First-principles data

Within one-shot HSE06 on r²SCAN+rVV10 orbitals and geometries, the 10-cation-layer free-standing (110) slab of NaCl-type ZnO (Fm-3m) (2×2 cell, with 3 HF taken up on each face per 51 Å² cell) (remark: not checked against measurements) is found to have a surface energy (mean of both faces, relative to the crystal and free HF at 0 K) of -0.49 J/m², an energy relative to the bulk wurtzite (P63mc) phase and free HF at 0 K of 178.8 meV per cation, an energy of the crystal that it was cut from relative to the bulk wurtzite (P63mc) phase of 256.7 meV per cation and an energy change from the bare film (per HF taken up, negative if favorable) of -2.264 eV. Within harmonic transition-state theory on r²SCAN+rVV10//rev-vdW-DF2, the surface reaction SiHCl₃_ad → SiCl₃_ad + H_ad on Si-terminated Mo₃Si(110) in the presence of 14.8 coadsorbed F per nm² (1.35 nm² cell) (remark: the same calculation in rev-vdW-DF2 missed its lab check on clean surfaces' barriers; the layer has a lower arrangement that the search missed; the surface itself rearranges; counts from the reactant's rearranged layer; the top may be too high, as its layer is in a higher form than the reactant's; may include a further rebuilding of the surface; the barrier may be too low, as DFT didn't follow the whole path) is found to have a log10 of the reaction probability per collision from the gas (300 °C, if the layer doesn't block it) of -11.7.